Calculated properties

We ran r2SCAN+SOC on a vanadium-on-Ta substitution (site 1 of 3) in Ta6MoC7 (C2/m, No. 12) (substituted fraction x = 1/18) and found that its DOS within ~0.4 eV of E_F is 0.328 states/eV per atom. We ran BEEF-vdW on AuCuGe4P4 (P2/c, No. 13) and found that its theoretical E_gap is 0.00 eV. When NbV2W9 (Immm, No. 71) is calculated with PET-MAD-S 1.6 (machine-learned potential), the cell volume per atom is 15.7 Å³ per atom. We ran PET-OMAD-S (machine-learned potential) on Ta2MoN3 (P-62m) and found that its Hill shear modulus is 163.8 GPa, its Hill Young's modulus E_H is 418.6 GPa, its C11 is 498.6 GPa, its C12 is 238.0 GPa, its C13 is 174.2 GPa and its C33 is 661.8 GPa. When W substituting for Hf in HfRuGa5 (P4/mmm) (1 in 4) is calculated with DFT-r2SCAN, the DOS within ~0.4 eV of E_F is 0.354 states/eV per atom. We ran DFT (LDA) on the (1 0 0) surface plane of CrGeO4 (I4_1md, No. 109) (t_film = 9.3 Å) and found that its total magnetic moment per atom is 0.33 μB/atom. When the Cu_Mn defect (7-fold site) in LaMn3Ge2 (P6_3/mmc, No. 194) (16.7% Cu doping) is calculated with WC (remark: doubtful: the result may owe much to the strain of another method's geometry), the DOS within ~0.4 eV of E_F is 0.907 states/eV per atom, the spin polarisation in the vicinity of the Fermi level is -26.20 % and the total magnetization of the cell is 13.04 μ_B. When the (0001) surface plane of MgMn2F6 (R-3, No. 148) (t_film = 15.2 Å) is calculated with DFT-r2SCAN, the largest local magnetic moment (spin contribution) is 4.417 μ_B.